First-principles data

[DFT (r2SCAN)] NbV4Si3 in I4/mcm: volume = 13.6 Å³/atom
[PET-MAD-S 1.6 (machine-learned potential)] TaWRu3Co3 in P4mm, (001) biaxial strain, ε = -0.75%: volume = 12.9 Å³/atom